Compound; Symmetry; Functional; Result
V6IrPt; Pm-3; r2SCAN meta-GGA; "density of states at the Fermi level with spin-orbit coupling 0.95 per eV per atom; cohesive energy E_c including the spin-orbit interaction 5.45 eV/atom"
Bi3 Pt2; R3̄c, rhombohedral; r2SCAN+rVV10; density of states at the Fermi level with spin-orbit coupling 0.44 per eV per atom
Au5 Ca2 Cu5; Pmmm, orthorhombic; r2SCAN meta-GGA; density of states at the Fermi level with spin-orbit coupling 0.35 per eV per atom
CrTa4Te4; Pbam; r2SCAN+rVV10; density of states at the Fermi level with spin-orbit coupling 0.31 per eV per atom
B2 Ba1 La1 Pt8; P6/mmm, hexagonal; r2SCAN meta-GGA; density of states at the Fermi level with spin-orbit coupling 0.27 per eV per atom
NdPt5; P6/mmm; r2SCAN meta-GGA; density of states at the Fermi level with spin-orbit coupling 0.66 per eV per atom
Mg1 Sn3 Sr2 Zn4; P4̄m2, tetragonal; r2SCAN meta-GGA; density of states at the Fermi level with spin-orbit coupling 0.29 per eV per atom
Al2 Bi1 Ga4; C2/m, monoclinic; r2SCAN meta-GGA; density of states at the Fermi level with spin-orbit coupling 0.39 per eV per atom
NiRh2Pt6; C2/m; r2SCAN meta-GGA; "density of states at the Fermi level with spin-orbit coupling 1.20 per eV per atom; cohesive energy E_c including the spin-orbit interaction 5.15 eV/atom"
Ge2 W1 Zr2; P4/mbm, tetragonal; r2SCAN meta-GGA; density of states at the Fermi level with spin-orbit coupling 0.22 per eV per atom
Au9 La2 Zn3; C222, orthorhombic; r2SCAN meta-GGA; density of states at the Fermi level with spin-orbit coupling 0.36 per eV per atom
Au1 Ga1; Cmcm, orthorhombic; r2SCAN meta-GGA; density of states at the Fermi level with spin-orbit coupling 0.30 per eV per atom